1. tetragonal NaLiGaH$_{2}$ (sodium lithium gallium hydride) (space group I4mm, no. 107), (110) facet, 6.4 Å slab: DFT (PBE) mean density of states in a window of roughly ±0.2 eV centred on E$_{F}$ 0.079 states/eV per atom
2. rock salt yttrium monoantimonide (001) surface (space group Fm$\bar{3}$m, no. 225), 18.4 Å slab: DFT (PBEsol) mean density of states in a window of roughly ±0.2 eV centred on E$_{F}$ 0.125 states/eV per atom
3. PtNiSi2, (010) film, about 12 Å thick (on the ordered crystal's own axes): DFT (PBE) mean density of states in a window of roughly ±0.2 eV centred on E$_{F}$ 0.506 states/eV per atom
4. Pb (metallic lead), (001) thin film, around 7 angstroms thick, outermost lead swapped out for antimony: r2SCAN meta-GGA mean density of states in a window of roughly ±0.2 eV centred on E$_{F}$ 0.631 states/eV per atom
5. hexagonal NbSe$_{2}$ (niobium(IV) selenide) (space group P6$_{3}$/mmc, no. 194), 2D sheet, 4-layer slab: optB88-vdW mean density of states in a window of roughly ±0.2 eV centred on E$_{F}$ 0.932 states/eV per atom
6. B2 YIr (space group Pm-3m), (110) surface, 14.3 Å film: r2SCAN meta-GGA (remark: doubtful) mean density of states in a window of roughly ±0.2 eV centred on E$_{F}$ 0.560 states/eV per atom
7. Mg-Ag compound MgAg$_{2}$, (001) thin film, thickness ≈ 10 Å, indexed as {0001} in the underlying hexagonal cell: r2SCAN+D3(BJ) mean density of states in a window of roughly ±0.2 eV centred on E$_{F}$ 0.291 states/eV per atom
8. cubic LaB$_{6}$ (lanthanum hexaboride) (space group Pm$\bar{3}$m, no. 221): RPBE+D3 mean density of states in a window of roughly ±0.2 eV centred on E$_{F}$ 0.130 states/eV per atom
9. orthorhombic Zr$_{2}$SiGe (010) surface (space group Pmn2$_{1}$, no. 31), 21.0 Å slab: r2SCAN meta-GGA mean density of states in a window of roughly ±0.2 eV centred on E$_{F}$ 0.382 states/eV per atom
10. trigonal CaZn$_{2}$Sb$_{2}$ (calcium zinc antimonide) (space group P$\bar{3}$m1, no. 164): DFT (PBE) (remark: doubtful) mean density of states in a window of roughly ±0.2 eV centred on E$_{F}$ 0.040 states/eV per atom
11. hcp Y (space group P63/mmc), (11-20) surface, 3.6 Å film: r2SCAN meta-GGA mean density of states in a window of roughly ±0.2 eV centred on E$_{F}$ 2.742 states/eV per atom
12. tetragonal HfCoNiSi$_{2}$ (hafnium cobalt nickel silicide) (space group P4/nmm, no. 129), (100) facet, 7.4 Å slab: r2SCAN+rVV10 mean density of states in a window of roughly ±0.2 eV centred on E$_{F}$ 0.701 states/eV per atom
13. TaW2C3 (space group P-6m2), (11-20) surface, 4.4 Å film: r2SCAN meta-GGA mean density of states in a window of roughly ±0.2 eV centred on E$_{F}$ 0.648 states/eV per atom
14. α-zirconium monosilicide: DFT (PBEsol) mean density of states in a window of roughly ±0.2 eV centred on E$_{F}$ 0.270 states/eV per atom
15. zinc blende tantalum monocarbide (110) surface, 5.0 Å slab: DFT-LDA (remark: doubtful) mean density of states in a window of roughly ±0.2 eV centred on E$_{F}$ 0.279 states/eV per atom
16. hexagonal Cu$_{2}$TeSe (space group P$\bar{6}$m2, no. 187): DFT (PBE) mean density of states in a window of roughly ±0.2 eV centred on E$_{F}$ 0.571 states/eV per atom
17. MgCuAl2 (space group Cmcm): PW91 mean density of states in a window of roughly ±0.2 eV centred on E$_{F}$ 0.275 states/eV per atom
18. orthorhombic TaVH (tantalum vanadium hydride) (space group Fdd2, no. 43), (010) facet, 9.1 Å slab: DFT-LDA mean density of states in a window of roughly ±0.2 eV centred on E$_{F}$ 0.690 states/eV per atom
19. Mo (space group Im-3m), (110) surface, 17.9 Å film: revPBE mean density of states in a window of roughly ±0.2 eV centred on E$_{F}$ 0.777 states/eV per atom
20. orthorhombic Ag-Cu-Al compound Ag$_{2}$CuAl$_{2}$ (001) surface (space group Immm, no. 71), 13.6 Å slab: AM05 (remark: doubtful) mean density of states in a window of roughly ±0.2 eV centred on E$_{F}$ 0.446 states/eV per atom
21. monoclinic Ni$_{2}$PAs (010) surface (space group C2/m, no. 12), 8.7 Å slab: r2SCAN meta-GGA mean density of states in a window of roughly ±0.2 eV centred on E$_{F}$ 0.422 states/eV per atom
22. B31 nickel monosilicide (001) surface, 5.6 Å slab: vdW-DF-C09 mean density of states in a window of roughly ±0.2 eV centred on E$_{F}$ 0.608 states/eV per atom
23. hexagonal Pd$_{6}$GeSi$_{2}$ (10$\bar{1}$0) surface (space group P$\bar{6}$2m, no. 189), 5.7 Å slab: r2SCAN meta-GGA mean density of states in a window of roughly ±0.2 eV centred on E$_{F}$ 0.289 states/eV per atom
24. orthorhombic Th$_{2}$SiGe (010) surface (space group Pmc2$_{1}$, no. 26), 17.6 Å slab: r2SCAN meta-GGA mean density of states in a window of roughly ±0.2 eV centred on E$_{F}$ 0.722 states/eV per atom
25. RuIrNiSi6 (space group Imm2), (100) surface, 5.8 Å film: DFT (PBE) mean density of states in a window of roughly ±0.2 eV centred on E$_{F}$ 0.301 states/eV per atom
26. monoclinic MoAs$_{2}$ (molybdenum diarsenide) (space group C2/m, no. 12), (100) facet, 4.0 Å slab: r2SCAN meta-GGA mean density of states in a window of roughly ±0.2 eV centred on E$_{F}$ 0.629 states/eV per atom
27. tetragonal HfZr$_{2}$N$_{3}$ (hafnium zirconium nitride) (space group I4/mmm, no. 139): DFT (PBE) mean density of states in a window of roughly ±0.2 eV centred on E$_{F}$ 0.320 states/eV per atom
28. rock salt zirconium mononitride (001) surface (space group Fm$\bar{3}$m, no. 225), 20.4 Å slab: DFT (PBE) mean density of states in a window of roughly ±0.2 eV centred on E$_{F}$ 0.347 states/eV per atom
29. orthorhombic Ni-Al compound NiAl$_{5}$ (100) surface (space group Cmmm, no. 65), 5.9 Å slab: revPBE (remark: doubtful) mean density of states in a window of roughly ±0.2 eV centred on E$_{F}$ 0.578 states/eV per atom
30. orthorhombic ZrTiN (zirconium titanium nitride) (space group Cmmm, no. 65): DFT (PBEsol) mean density of states in a window of roughly ±0.2 eV centred on E$_{F}$ 0.539 states/eV per atom, G$_{Hill}$ 115.2 GPa, Hill-averaged Young's modulus 290.1 GPa
31. cubic zirconium monocarbide (001) surface, 11.8 Å slab: DFT-LDA mean density of states in a window of roughly ±0.2 eV centred on E$_{F}$ 0.173 states/eV per atom
32. tetragonal moly disilicide (001) surface, 7.9 Å slab: DFT (PBE) mean density of states in a window of roughly ±0.2 eV centred on E$_{F}$ 0.512 states/eV per atom